Simulation summary

Compound & Symmetry & Method & Lowest zone-centre optic mode frequency (negative when imaginary) [cm^-1] \\
\hline
Au2PdSn & R3m & PET-OMAD-S (machine-learned potential) & 71.75 \\
NaCu2 & Fd-3m & HSE06 & 113.8 \\